Q: What does MACE-MPA-0 (machine-learned potential) give for Y2Lu2S3O3 in C2 (remark: doubtful: the cell and its end members may not have kept one structure)?
A: The energy of mixing from YLuO3 and YLuS3 in the R32 structure is 152.7 meV/atom.